Computed values

MgCo6As2P2 (space group No. 38); r²SCAN; modulus of elasticity in shear: 89.3 GPa; Young's modulus: 230 GPa; ν: 0.29; mass density: 7.45 g/cm^3; bulk modulus under hydrostatic loading: 178 GPa; universal anisotropy factor AU: 0.09
MgGa6Al3 (space group P21/m); r²SCAN; modulus of elasticity in shear: 13.2 GPa; Young's modulus: 37.0 GPa; ν: 0.40; mass density: 5.06 g/cm^3; bulk modulus under hydrostatic loading: 62.3 GPa; universal anisotropy factor AU: 0.43